Computed values

Compound & Space group & Case & Theory & Result \\
\hline
MnCo & Pm-3m, no. 221 & [001] axis strained uniaxially by +1.5% & DFT-PBEsol & magnetic moment 2.0 Bohr magnetons per atom \\
ordered In0.75Al0.25As & Pm, no. 6 & P1 ordering, 42% unlike pairs & DFT-PBEsol & heat of formation -0.2 eV atom⁻¹ \\